Simulation summary

Formula  Space group  System  Theory  Remark  Result
cadmium-doped GaAlAs2 (P-4m2) containing 6.8×10²⁰ cm⁻³ of substitutional Cd_Al (6.25% of that sublattice)  -  ordered alloy, periodic array of neutral dopants, at the undoped r2SCAN lattice, no spin-orbit coupling  HSE06 on r²SCAN geometries  not checked against measurements  Fermi level below the valence band edge 0.177 eV; Fermi level below the conduction band edge 1.895 eV
Si2N2O  Cmc21  Sb on Si's site, net spin 1 μB at charge 0 and 0 μB at charge -1  HSE06 + one-dimensional multiphonon theory  from an extrapolated curve; other routes probably dominate; such values missed their lab check badly, and real capture can be far faster  direct multiphonon capture cross-section at 300 K (hole capture at charge -1) 5.3e-20 cm²; direct multiphonon capture cross-section at 150 K (hole capture at charge -1) 2e-20 cm²; direct multiphonon capture cross-section at 450 K (hole capture at charge -1) 2.1e-19 cm²; direct multiphonon capture coefficient at 300 K (hole capture at charge -1) 4.1e-13 cm³/s; activation energy of the capture cross-section near 300 K (hole capture at charge -1) 0.07 eV
gaseous InMe2(NEtMe)  -  name: (ethylmethylamido)dimethylindium  G0W0@ωB97X-D3(BJ)//ωB97X-D3(BJ)  not checked against measurements  binding energy of occupied level 2 (counted from the highest, with levels of like energy grouped) 9.5 eV; binding energy of occupied level 3 (counted from the highest, with levels of like energy grouped) 9.9 eV; binding energy of occupied level 4 (counted from the highest, with levels of like energy grouped) 12.0 eV; binding energy of occupied level 5 (counted from the highest, with levels of like energy grouped) 12.6 eV; binding energy of occupied level 6 (counted from the highest, with levels of like energy grouped) 13.6 eV; binding energy of occupied level 7 (counted from the highest, with levels of like energy grouped) 13.8 eV
iodine transfer from adsorbed SiClI2 to the Si-terminated HfSi(210) surface (b < c < a setting) to form adsorbed SiClI  -  -  harmonic transition-state theory on optB88-vdW//rev-vdW-DF2  the same calculation in rev-vdW-DF2 missed its lab check on barriers  log10 of the forward rate constant in s⁻¹ (200 °C) 12.0; log10 of the forward rate constant in s⁻¹ (300 °C) 12.1; log10 of the forward rate constant in s⁻¹ (400 °C) 12.2; log10 of the backward rate constant in s⁻¹ (300 °C, per site at unit coverages) 9.4
GaAl3P4  P-43m  Au on Al's site, an ordered alloy  DD-RSH-CAM  -  highest stable charge 1 e; lowest stable charge -2 e
Sn at the Ir(111)/TaN(0001) coincidence interface with Ta-terminated WC-type TaN  -  one solute atom per 1.02 nm², matched at 16:13 surface cells, rotated by 13.9°, TaN strained by 2.7% and 2.7%  r²SCAN  not checked against measurements; an idealized interface, with no sites tried inside the TaN; the host has moments that may be an artifact; the conductor would break within itself first  free-surface segregation energy from a substitutional site in bulk Ir (negative if bound) (solute on the Ir fracture surface) -2.28 eV
AlN (aluminum nitride)  -  osmium on the aluminum site (OsAl), charge -2, spin 3/2, about C3v symmetry, nucleus: N with 4 Al at 1.87 to 1.91 Å, 3.51 Å from the atom with the most spin, mean of 6 alike  HSE  -  principal ¹⁴N hyperfine value (smallest in size) 1.23 MHz; principal ¹⁴N hyperfine value (middle in size) 1.27 MHz; principal ¹⁴N hyperfine value (largest in size) 2.12 MHz; core-polarization part of the isotropic ¹⁴N hyperfine coupling -0.17 MHz
a-In-Zn-O (cation ratio In:Zn = 2:1)  -  In atom (with a share of the trapped electrons; neighbours O at 2.02, 2.06, 2.13 and 2.14 Å; nearest metal In at 3.05 Å; 3.73 Å from the defect) at an O vacancy (charge 0; the missing O was bonded to 3 In and 1 Zn; nearest metals In at 1.6 Å, Zn at 1.8 Å, In at 2.0 Å, In at 2.9 Å and In at 3.7 Å)  r²SCAN ΔSCF  not checked against measurements; a learned potential made the glass; includes a lasting rearrangement of the glass  core-level In 3d binding-energy shift (relative to its element's mean in the defect-free film) 0.23 eV
Hf  P6_3/mmc  F_i at the I2 fault lying in the (0001) plane  RPBE on r²SCAN geometries  not checked against measurements  segregation energy (on the lowest site in the fault, negative if bound) -0.167 eV
(111) face of bare platinum  -  ordered monolayer of the amine C18H39N (R-NH2 → RNH2*, R = octadecyl)  rev-vdW-DF2  not checked against measurements; a small difference, which magnifies errors  reaction energy per added molecule (on going from 3.75 to 4.28 per nm², negative if favourable) -1.7 eV; reaction energy per added molecule (on going from 4.28 to 5.00 per nm², negative if favourable) -1.3 eV
bare GaAs(001)-β2(2×4)  -  neutral Se atom on As's site, 2.55 nm² cell  RPBE//r²SCAN+rVV10  r2SCAN+rVV10 missed its lab check; the reference has a trapped carrier, so it depends on that one's depth  segregation energy from the seventh atomic layer to the top atomic layer (negative if favourable) -0.39 eV; segregation energy from the seventh atomic layer to the fifth atomic layer (negative if favourable) -0.18 eV
a-ZrO2-coated a-Al2O3  -  O atom (bonded to 3 Al at 1.73 to 1.88 Å; 1.8 Å from the defect's centre; 4.8 Å into the amorphous Al2O3 from the interface) at an O vacancy (charge +2; 4.2 Å into the amorphous Al2O3 from the interface) in a stack  HSE  one small model of the interface; includes a wider rearrangement of the stack  intrinsic-atomic-orbital (IAO) charge of O (ground state) -0.90 e
breaking of the titanium-oxygen (Ti-O) bond of the TiO2 model cluster Ti(OH)3-OTi(OH)3 by ethanedioic acid in water  -  3 further explicit waters, etchant at 1 mol/L, a path on which the metal first binds the new group  PBE0-D3(BJ)/SMD//B3LYP-D4  this method missed its lab check; the metal has fewer neighbors than in many solids, so may react far more easily than its film; the metal may hold too few waters; ωB97M-V's barriers on metals are below measured ones; forms with a further bridge, which can be much lower, were left out  Gibbs energy barrier at 25 °C (largest rise from the reactants or any minimum reached first) 57.1 kJ/mol; log10 of the Eyring rate per bond in s⁻¹ (25 °C, 1 mol/L of etchant) 2.8
single P atom adsorbed on Au(100)  -  -  GGA-PBEsol  the same calculation in r2SCAN+rVV10 missed its lab check on barriers  hopping diffusion barrier in the easiest direction 1.043 eV
solid C12H36ClN2SbSi4 (SMILES C[Si](C)(C)[N]([Sb]([Cl])[N]([Si](C)(C)C)[Si](C)(C)C)[Si](C)(C)C)  -  molecular crystal, space group P21/c, 4 formula units per primitive cell  r²SCAN+rVV10//rev-vdW-DF2  the same calculation in rev-vdW-DF2 missed its lab check on differences between like compounds  static sublimation energy (no vibrations) 121.7 kJ/mol; sublimation enthalpy at 298 K (estimated as the static energy minus 2RT) 116.8 kJ/mol
ZrO2:Sr,Nb (3.12 and 6.25 cat%, respectively) in the monoclinic P21/c phase  -  stress-free, one quasi-random Zr29Nb2SrO64 cell  r²SCAN  not checked against measurements  mean optical permittivity 4.92
adsorbed F atom on the Si-terminated (011) surface of PtSi (cell axes b < a < c) carrying 12.7 preadsorbed Pt per nm²  -  1.58 nm² cell  r²SCAN+rVV10//rev-vdW-DF2  the same calculation in rev-vdW-DF2 missed its lab check on clean surfaces; the surface itself rearranges; the layer has a lower arrangement that the search missed; the layer is metastable  adsorption energy (negative if bound) -4.95 eV
a 3-atom Ir cluster on Si(111), with one H on each top Si atom  -  lowest form found, including any reaction with the surface  r²SCAN+rVV10  this method missed its lab check; it reacts with the surface, and a lower structure may well be missing  binding energy per atom against isolated adatoms (positive if bound) 1.08 eV
reaction Al(Me-amd)Cl* → AlCl* + Me-amd* on Al/Cu-terminated η2-CuAl(001) (axes b < c < a)  -  Me-amd: N,N'-dimethylacetamidinate  harmonic transition-state theory on rev-vdW-DF2  this method missed its lab check on barriers; the saddle has no imaginary mode on a rigid slab  log10 of the forward rate constant in s⁻¹ (200 °C) 3.1; log10 of the forward rate constant in s⁻¹ (300 °C) 5.0; log10 of the forward rate constant in s⁻¹ (400 °C) 6.3; log10 of the backward rate constant in s⁻¹ (300 °C, per site at unit coverages) 8.0
HfZrO4 (hafnium zirconium oxide)  Pc  chromium on the hafnium site (CrHf), polar orthorhombic phase, Hf and Zr in alternate (001) planes, charge -2, spin 2, about C1 symmetry, nucleus: O with 1 Hf at 2.04 Å and 2 Zr at 2.04 to 2.14 Å, 2.66 Å from the atom with the most spin  HSE  -  net p spin on the atom (in its PAW sphere) 0.007 electrons
the reaction Ru(cymene)(chd)* → Ru(cymene)* + chd* on Ru(0001) precovered with 5.0 O per nm²  -  1.59 nm² cell, chd: 1,3-cyclohexadiene, cymene: p-cymene  harmonic transition-state theory on optB88-vdW//rev-vdW-DF2  the same calculation in rev-vdW-DF2 missed its lab check on clean surfaces' barriers; the barrier may be too high, as the path starts above the reactants' lowest state; the path may rise further; any barrier to entering the layer is left out; only an estimate, as no saddle converged; may be too fast, as any rise to the separated fragments isn't counted  log10 of the reaction probability per collision from the gas (300 °C, if the layer doesn't block it) -3.4
gas-phase silylation reaction Ti(CH3)Cl3 + Si2Cl6 → Ti(SiCl3)(CH3)Cl2 + SiCl4  -  -  transition-state theory with Eckart tunneling on r²SCAN-D4//ωB97X-D3(BJ)  not checked against measurements  log10 of the rate constant in cm³ molecule⁻¹ s⁻¹ (100 °C, high-pressure limit) -46.5; log10 of the rate constant in cm³ molecule⁻¹ s⁻¹ (200 °C, high-pressure limit) -40.1; log10 of the rate constant in cm³ molecule⁻¹ s⁻¹ (300 °C, high-pressure limit) -35.8; log10 of the rate constant in cm³ molecule⁻¹ s⁻¹ (400 °C, high-pressure limit) -32.8
monoclinic O2Zr  -  silver on the zirconium site (AgZr), charge +1, atom: O with 3 Zr at 2.07 to 2.14 Å, 2.8 Å from the defect  PBEsol ΔSCF on r²SCAN geometries  such values missed their lab check; metastable, as the same atoms form a lower defect; the ground state's spin is unsure  core-level O 1s binding-energy shift (relative to the same site in the perfect crystal) -0.46 eV; core-level O 1s binding-energy shift (relative to the mean over O's sites in the perfect crystal) -0.24 eV
breakdown of CHCC already adsorbed on Si/Ti-terminated Ti5Si3(0001) into CH* and C2*  -  -  r²SCAN+rVV10//rev-vdW-DF2  not checked against measurements; run without spin, with rev-vdW-DF2's change with spin added; the program warned about an electronic state; an adsorbed atom has sunk below the surface  reaction energy (each species adsorbed separately) -1.66 eV
Y2O3 (amorphous)  -  one H2 molecule, at one cell's lowest site, centred 2.28 Å from the nearest atom of the undisturbed glass, closest contact H to O 2.05 Å, at rest  r²SCAN+rVV10  a learned potential made the glass; for the intact gas, which may also react with the glass  harmonic wavenumber of the guest with the glass held still (highest mode) 4030 cm-1; harmonic wavenumber of the guest with the glass held still (2nd highest mode) 950 cm-1; harmonic wavenumber of the guest with the glass held still (3rd highest mode) 700 cm-1; harmonic wavenumber of the guest with the glass held still (4th highest mode) 620 cm-1; harmonic wavenumber of the guest with the glass held still (5th highest mode) 390 cm-1; harmonic wavenumber of the guest with the glass held still (6th highest mode) 340 cm-1
Hf0.5Zr0.5O2:Sr,W (6.25 and 6.25 cat%, respectively) in the monoclinic P21/c phase  -  stress-free, one quasi-random Hf14Zr14Sr2W2O64 cell  r²SCAN  not checked against measurements  shortest edge of the pseudocubic cell 5.164 Å; middle edge of the pseudocubic cell 5.219 Å; longest edge of the pseudocubic cell 5.342 Å
N vacancy plus F close to the interface between Si3N4 and a polar face of GaN  -  3.9 Å into the GaN from interface 1, the Ga face, (0001), of GaN against Si3N4  r²SCAN  one site in one model; a metastable level in HSE06; the same calculation in HSE06 missed its lab check  transition level above valence band of GaN (+2/+1) 2.06 eV; transition level above valence band of GaN (+1/0) 1.84 eV
amorphous In-Ga-Zn oxide (In:Ga:Zn = 2:1:1)  -  O atom (neighbours Ga at 1.92 Å (which has 4 O), Zn at 2.13 Å (4 O), Zn at 2.13 Å (4 O), In at 2.28 Å (4 O); 4.52 Å from the defect) at an O vacancy (charge +1; the missing O was bonded to 2 In, 1 Ga and 1 Zn; nearest metals Ga at 2.2 Å, Zn at 2.2 Å, In at 2.4 Å, In at 2.7 Å and In at 3.2 Å)  HSE06 on r²SCAN geometries  a learned potential made the glass; this form is never the stable one in HSE06  net s spin on the atom (in its PAW sphere) 0.007 electrons; net p spin on the atom (in its PAW sphere) 0.044 electrons
a-In-Ga-O (cation ratio In:Ga = 1:5)  -  O atom (bonded to 1 In and 2 Ga; 2.44 Å from the defect) at an O vacancy with one H 3.0 Å away (charge -1; as H on metal; the missing O was bonded to 3 Ga; the metals nearest to the vacant site are Ga at 1.4 Å, Ga at 1.7 Å, Ga at 2.2 Å, Ga at 3.5 Å and Ga at 3.5 Å)  LAK on r²SCAN geometries  such values missed their lab check; a learned potential made the glass; metals trap two of the electrons, and in HSE06 such forms are almost never as stable as charge +1; includes a lasting rearrangement of the glass  quadrupole coupling C_Q of ¹⁷O 4.34 MHz
Al(CH3)2 adsorbed on Al-terminated γ-TiAl(110) precovered with 10.2 CH3 per nm²  -  1.37 nm² cell  RPBE//rev-vdW-DF2  the same calculation in rev-vdW-DF2 missed its lab check on clean surfaces; the surface itself rearranges; a bond is so stretched that an adsorbate may be little more than its pieces; the layer rearranges into a higher form than its reference, and a lower one may exist; an adsorbed state may be short-lived; the layer has a lower arrangement that the search missed; may include a further rebuilding of the surface  formation energy (against Al(s), CH4(g) and H2(g)) 3.54 eV; change in adsorption energy from the clean surface (positive if weaker) 2.42 eV
Si–O bond-breaking reaction of the SiO2 model cluster Si(OH)F2-OSi(OH)3 with HF and HCl in water  -  3 further explicit waters, etchant at 1 mol/L, its parts already together, associative path  r²SCAN-D4/SMD//B3LYP-D4  this method missed its lab check; the change with temperature is unreliable  log10 of the Eyring rate per bond in s⁻¹ (80 °C, 1 mol/L of preassociated etchant) 6.4
decomposition of adsorbed Ir(CH2CHCH2)(CO)3 to adsorbed Ir(CH2CHCH2)(CO)2 and CO over the iridium (211) surface with 7.7 preadsorbed CO per square nanometer  -  1.82 nm² cell  harmonic transition-state theory on optB88-vdW//rev-vdW-DF2  the same calculation in rev-vdW-DF2 missed its lab check on clean surfaces' barriers; an adsorbed state may be short-lived; it may split as it lands; may be too fast, as any rise to the separated fragments isn't counted  log10 of the forward rate constant in s⁻¹ (200 °C) 12.2; log10 of the forward rate constant in s⁻¹ (300 °C) 12.3; log10 of the forward rate constant in s⁻¹ (400 °C) 12.4